DFT results

GGA-PBEsol gives CGe3Sn4 (P3m1, trigonal) an E_f of 0.43 eV/atom.
GGA-PBEsol predicts that GeLa2Ni4Sb3 (P-4m2, tetragonal) has an E_f of -0.75 eV/atom.
MS1 predicts that CrRh6Sn (P4/mmm, tetragonal) has an E_f of -0.24 eV/atom.
r²SCAN+SOC predicts that Ag2BaSe4Tl (I-42m, tetragonal) has an E_f of -0.75 eV/atom.